Computed values

| formula | space group | functional | result |
|---|---|---|---|
| Sc5BTe4 | I4/m | r2SCAN | average net Bader charge per Sc atom 1.56 e; average net Bader charge per B atom -2.36 e; average net Bader charge per Te atom -1.36 e |
| LiCeSi2 | Pnma | r2SCAN | average net Bader charge per Li atom 0.85 e; average net Bader charge per Ce atom 1.39 e; average net Bader charge per Si atom -1.12 e |
| Cu3ZrSe4 | P-43m, #215 | r2SCAN | average net Bader charge per Cu atom 0.34 e; average net Bader charge per Zr atom 1.79 e; average net Bader charge per Se atom -0.71 e |
| Pd2PtAg6 | C2/m | r2SCAN | average net Bader charge per Pd atom -0.16 e; average net Bader charge per Pt atom -0.47 e; average net Bader charge per Ag atom 0.13 e |